{"formula": "Na6O2BrCl", "sg": "Fm-3m", "case": "I substituting for Cl, 1 out of 4", "xc": "revTPSS", "calculated largest energy gap near the Fermi level [eV]": 2.244, "calculated HOMO-LUMO gap [eV]": 2.244}
{"formula": "Pd2PtCo3O6", "sg": "C2/m", "case": "(100)-oriented surface, 4.9 Å thin film", "xc": "PBEsol", "average nearest-neighbor distance [Å]": 1.887, "distance between the top and bottom atomic planes of the slab [Å]": 3.568, "minimum interatomic distance [Å]": 1.836}
{"formula": "Pb2STe", "sg": "R-3m", "xc": "r2SCAN", "remark": "doubtful: it includes the strain energy of another functional's geometry", "enthalpy of formation [eV atom⁻¹]": -0.58}
{"formula": "YInHf2O7", "sg": "C2", "xc": "AM05", "V/N [Å³/atom]": 15.6}